First-principles data

DD-RSH-CAM gives Br on O's site in rhombohedral LaAlO3 (space group R-3c) (remark: this charge state isn't settled) a d_min(Br–Al), q = +1 of 2.29 Å, a Δr(Br) from the lattice site, q = +1 of 0.13 Å, a d_min(Br–Al), q = -1 of 2.26 Å and a Δr(Br) from the lattice site, q = -1 of 0.18 Å.